First-principles data

crystal & case & method & remark & ΔG(separated reactants → product complex) at 25 °C [kJ/mol] \\
\hline
Si-N bond-breaking reaction in wet etching of silicon nitride by aqueous HF plus H$_3$O⁺ (cluster model Si(NHSiH$_3$)$_3$-NH$_2$) & 3 further explicit waters, etchant at 1 mol/L, its parts already together, associative path & PBE0-D3(BJ)/SMD//B3LYP-D4 & this method missed its lab check & -102.8 \\
Si-O bond scission in Si(OH)$_3$-OSn(OH)$_3$ (Sn silicate cluster model) by aqueous F⁻ & 3 further explicit waters, etchant at 1 mol/L, associative path & ωB97M-V/C-PCM//B3LYP-D4 & this method missed its lab check; includes the metal's uptake of water; the metal may hold too few waters; forms with a further bridge, which can be much lower, were left out & -62.7 \\
Si-Si bond-breaking attack of OH⁻(aq) on the Si(OH)$_3$-SiH$_3$ cluster model of silicon & 1 further explicit water, etchant at 1 mol/L, associative path & PBE0-D3(BJ)/SMD//B3LYP-D4 & this method missed its lab check; with so few waters the separated reactants lie too high, so the etchant seems too reactive & -121.8 \\
wet-etch step in which water, with the help of H$_3$PO$_4$(aq), cleaves the Si-O bond of Si(OH)$_3$-OB(OH)$_2$ (model cluster for borosilicate glass) & 3 further explicit waters, etchant at 1 mol/L, associative path & ωB97M-V/C-PCM//B3LYP-D4 & this method missed its lab check & 34.5 \\